{"compound": "AuTe2I", "space_group": "Pmma", "system": "biaxially strained by +2.4% in the (001) plane", "method": "PBE", "strain energy per atom [meV per atom]": 6.513, "direction-averaged in-plane stress σip (positive for tension) [GPa]": 1.302}
{"compound": "TeO2", "space_group": "P43212", "system": "+1.6% biaxial strain in the (001) plane", "method": "PET-OMat-S (machine-learned potential)", "strain energy per atom [meV per atom]": 1.618, "direction-averaged in-plane stress σip (positive for tension) [GPa]": 0.956}
{"compound": "La2ZnTi3O10", "space_group": "I-4m2", "system": "biaxially strained by +0.5% in the (001) plane", "method": "SevenNet-l3i5 (machine-learned potential)", "strain energy per atom [meV per atom]": 0.422, "direction-averaged in-plane stress σip (positive for tension) [GPa]": 1.065}
{"compound": "GeSi3", "space_group": "R3m", "system": "+1.5% biaxial strain in the (0001) plane", "method": "SevenNet-l3i5 (machine-learned potential)", "strain energy per atom [meV per atom]": 5.021, "direction-averaged in-plane stress σip (positive for tension) [GPa]": 2.483}
{"compound": "Bi7Sb", "space_group": "R3m", "system": "under uniaxial strain of -2% in the [0001] direction", "method": "BLYP", "remark": "doubtful: it relaxed to a cell whose proportions differ from the given one's by over 8%", "strain energy per atom [meV per atom]": 0.388, "uniaxial stress (tension positive) [GPa]": -0.179}
{"compound": "orthorhombic ZnGeN2", "system": "biaxially strained by -1.5% in the (100) plane", "method": "PET-OMat-S (machine-learned potential)", "strain energy per atom [meV per atom]": 5.675, "direction-averaged in-plane stress σip (positive for tension) [GPa]": -5.225}
{"compound": "ZrVAl6", "space_group": "P4/mmm", "system": "+0.75% shear strain between [110] and [001]", "method": "MACE-MPA-0 (machine-learned potential)", "strain energy per atom [meV per atom]": 0.218, "shearing stress [GPa]": 0.593}
{"compound": "ordered AlP0.8As0.2", "space_group": "I-4", "system": "under biaxial strain of -3% in the (001) plane, other dimensions fixed", "method": "PET-OMAD-S (machine-learned potential)", "strain energy per atom [meV per atom]": 22.07, "direction-averaged in-plane stress σip (positive for tension) [GPa]": -6.035}
{"compound": "MgAg6Cl8", "space_group": "Fm-3m", "system": "biaxially strained by +0.8% in the (110) plane", "method": "GFN1-xTB (tight binding)", "strain energy per atom [meV per atom]": 0.494, "direction-averaged in-plane stress σip (positive for tension) [GPa]": 0.445}
{"compound": "Al3NP2", "space_group": "P3m1", "system": "under biaxial strain of +3% in the (0001) plane, other dimensions fixed", "method": "r2SCAN", "strain energy per atom [meV per atom]": 21.83, "direction-averaged in-plane stress σip (positive for tension) [GPa]": 6.560}
{"compound": "Cd2TiSnO6", "space_group": "R3", "system": "biaxially strained by +0.8% in the (0001) plane", "method": "PBEsol", "strain energy per atom [meV per atom]": 1.066, "direction-averaged in-plane stress σip (positive for tension) [GPa]": 2.368}
{"compound": "zinc-blende InSb", "space_group": "F-43m", "system": "biaxially strained by +1.5% in the (001) plane", "method": "PET-OMat-S (machine-learned potential)", "strain energy per atom [meV per atom]": 1.874, "direction-averaged in-plane stress σip (positive for tension) [GPa]": 0.561}
{"compound": "CdSeO4", "space_group": "Cmcm", "system": "under uniaxial strain of +2.25% in the [100] direction", "method": "SevenNet-l3i5 (machine-learned potential)", "strain energy per atom [meV per atom]": 1.909, "uniaxial stress (tension positive) [GPa]": 1.769}
{"compound": "TaNbN2", "space_group": "C2/m", "system": "-0.8% uniaxial strain along [100]", "method": "CHGNet 0.3.0 (machine-learned potential)", "strain energy per atom [meV per atom]": 0.129, "uniaxial stress (tension positive) [GPa]": -0.538}
{"compound": "InAlO3", "space_group": "Cm", "system": "biaxially strained by -1% in the (010) plane", "method": "MACE-MPA-0 (machine-learned potential)", "strain energy per atom [meV per atom]": 2.018, "direction-averaged in-plane stress σip (positive for tension) [GPa]": -2.757}
{"compound": "ordered W0.5Mo0.5SSe", "space_group": "P-6m2", "system": "biaxially strained by -0.5% in the (0001) plane", "method": "r²SCAN+D3(BJ)-ATM", "strain energy per atom [meV per atom]": 0.809, "direction-averaged in-plane stress σip (positive for tension) [GPa]": -1.347}